Hf(NH₂)(HF)F₂* → Hf(NH₂)F₂* + HF* on Hf/N-terminated HfN(100) by harmonic transition-state theory on rev-vdW-DF2 (remark: this method missed its lab check on barriers; freeing the products takes more than this barrier; a reactant or product has no intact minimum) → log10 kf(200 °C) in s⁻¹ 12.7, log10 kf(300 °C) in s⁻¹ 12.7, log10 kf(400 °C) in s⁻¹ 12.7
reaction Co(cyclo[CCHCHCHCH])(Cp)* → Co(Cp)* + cyclo[CCHCHCHCH]* on Al/Co-terminated CoAl(110) by harmonic transition-state theory on RPBE//rev-vdW-DF2 (remark: may include the slab's own magnetism; an adsorbate's ring lies on the surface, and has nearly left its metal; the program warned about an electronic state) → log10 kf(200 °C) in s⁻¹ 3.2, log10 kf(300 °C) in s⁻¹ 5.0, log10 kf(400 °C) in s⁻¹ 6.2
surface reaction CH₃OH* → CH₃* + OH* on Ru(10-15) precovered with 1.8 (EtCp)/nm², 1.69 nm² cell by harmonic transition-state theory on r2SCAN+rVV10//rev-vdW-DF2 (remark: the same calculation in rev-vdW-DF2 missed its lab check on clean surfaces' barriers; only an estimate, as no saddle converged) → log10 kf(200 °C) in s⁻¹ 8.2, log10 kf(300 °C) in s⁻¹ 9.0, log10 kf(400 °C) in s⁻¹ 9.6, lg(k_rev/s⁻¹) at 300 °C, site-normalised, unit coverages -5.4
SiF₃N(CH₃)₂* → SiF₂N(CH₃)₂* + F* on Si-terminated HfSi(210) (b < c < a) by harmonic transition-state theory on optB88-vdW//rev-vdW-DF2 (remark: the same calculation in rev-vdW-DF2 missed its lab check on barriers; the barrier may be too low, as DFT didn't follow the whole path; DFT didn't follow the whole path) → log10 kf(200 °C) in s⁻¹ 9.9, log10 kf(300 °C) in s⁻¹ 10.2, log10 kf(400 °C) in s⁻¹ 10.5, lg(k_rev/s⁻¹) at 300 °C, site-normalised, unit coverages 2.0, log10 of the reactive sticking coefficient at 300 °C -0.1
the reaction HMe-amd* → Me-amd* + H* on Al-terminated NiAl(100), HMe-amd: N,N'-dimethylacetamidine, Me-amd: N,N'-dimethylacetamidinate by harmonic transition-state theory on RPBE//rev-vdW-DF2 → log10 kf(200 °C) in s⁻¹ 3.9, log10 kf(300 °C) in s⁻¹ 5.6, log10 kf(400 °C) in s⁻¹ 6.8, lg(k_rev/s⁻¹) at 300 °C, site-normalised, unit coverages 1.3, log10 of the reactive sticking coefficient at 300 °C -0.3
elementary step Cu(hfac)(cod)* → Cu(cyclo[CH₂CH₂CHCHCH₂CHCHCH])(hfac)* + H* on θ-CuAl₂(001) (Al termination) precovered with 1.6 CH₃CH(CH₂)CH₃/nm², 1.83 nm² cell, cod: 1,5-cyclooctadiene, hfac: hexafluoroacetylacetonate by harmonic transition-state theory on RPBE//rev-vdW-DF2 (remark: the surface itself rearranges; an adsorbed state may be short-lived; it may split as it lands; the layer has a lower arrangement that the search missed; may be too fast, as any rise to the separated fragments isn't counted) → log10 kf(200 °C) in s⁻¹ 1.3, log10 kf(300 °C) in s⁻¹ 3.4, log10 kf(400 °C) in s⁻¹ 4.9
reaction Al(CH3CH(CH2)CH3)3* → Al(CH3CH(CH2)CH3)2* + CH3CH(CH2)CH3* on Al/Sc-terminated Al3Sc(111) precovered with 10.3 Sc per nm², 2.03 nm² cell by harmonic transition-state theory on RPBE//rev-vdW-DF2 (remark: the surface itself rearranges; no saddle was found on the path; may be too fast, as any rise to the separated fragments isn't counted) → log10 kf(200 °C) in s⁻¹ 12.5, log10 kf(300 °C) in s⁻¹ 12.9, log10 kf(400 °C) in s⁻¹ 13.1, log10 of the reactive sticking coefficient at 300 °C 0.0
reaction MoO2(acac)2* → MoO2(acac)* + acac* on Mo(110) precovered with 4.6 O per nm², 1.75 nm² cell, acac: acetylacetonate by harmonic transition-state theory on rev-vdW-DF2 (remark: this method missed its lab check on clean surfaces' barriers; DFT didn't follow the whole path; may be too fast, as any rise to the separated fragments isn't counted; further bonds break past the saddle) → log10 kf(200 °C) in s⁻¹ 3.1, log10 kf(300 °C) in s⁻¹ 4.8, log10 kf(400 °C) in s⁻¹ 6.1, log10(sr) at 300 °C, with sr the reactive sticking coefficient without blocking by the layer 0.0